At the r2SCAN level, a CoCs<sub>2</sub>Se<sub>2</sub>(0 1 1) slab (Ibam) shows a surface energy γ of 0.27 J/m^2.
According to r2SCAN+rVV10, a ZnCd<sub>3</sub>Se<sub>4</sub>(3 1 0) slab (P-43m) (remark: perhaps lowered by a distortion) has a surface energy γ of 0.62 J/m^2.
At the r2SCAN level, an Al<sub>2</sub>Au<sub>7</sub>Ag(1 0 5) slab (I4/mmm) shows a surface energy γ of 0.93 J/m^2.
According to r2SCAN+rVV10, the (110) surface of Ag2CdGeTe4 (I-4) has a surface energy γ of 0.50 J/m^2.
At the r2SCAN level, a CdBa<sub>2</sub>Te<sub>3</sub>(1 0 0) slab (Pnma) shows a surface energy γ of 0.42 J/m^2.
At the r2SCAN level, a V<sub>3</sub>Ti<sub>2</sub>C<sub>4</sub>(3 1 -2) slab (C2/m) shows a surface energy γ of 1.81 J/m^2.
At the r2SCAN level, the (0001) surface of Cu6ZnSi (P-6m2) shows a surface energy γ of 1.31 J/m^2.
According to r2SCAN+rVV10, the (031) surface of POBr2F (Pnma) has a surface energy γ of 0.12 J/m^2.
At the r2SCAN level, an IrMn<sub>3</sub>(0001) slab (P6<sub>3</sub>/mmc) shows a surface energy γ of 1.76 J/m^2.
According to r2SCAN, an Ag<sub>2</sub>Pt(01-11) slab (P-3m1) has a surface energy γ of 1.14 J/m^2.
According to r2SCAN, the (3 1 2) surface of dicobalt boride (Co<sub>2</sub>B) (I4/mcm) has a surface energy γ of 2.78 J/m^2.
According to r2SCAN+rVV10, a Bi<sub>4</sub>SnPo<sub>7</sub>(0001) slab (P-3m1) has a surface energy γ of 0.20 J/m^2.